DFT results

HSE06 gives Be on Ga's site next to Fe on Ga's site in β-Ga2O3 (C2/m) (in its lowest form at each charge) (remark: not checked against measurements) a transition level above valence band (+1/0) of 0.83 eV, a pressure coefficient of the transition level's height above the valence band (+1/0) of 15 meV/GPa and a pressure coefficient of the transition level's depth below the conduction band (+1/0) of 32 meV/GPa.
HSE06 predicts that a Mg_La center in cubic La₂O₃ (Ia-3) (on the 8a site with 6 O neighbours at a mean 2.45 Å) (remark: r2SCAN misplaces the host's 4f levels; the host's gap may be too narrow; not checked against measurements) has a transition level above valence band (+2/+1) of 0.83 eV, a transition level below conduction band (+2/+1) of 4.11 eV, a transition level above valence band (+1/-1) of 1.30 eV and a transition level below conduction band (+1/-1) of 3.64 eV.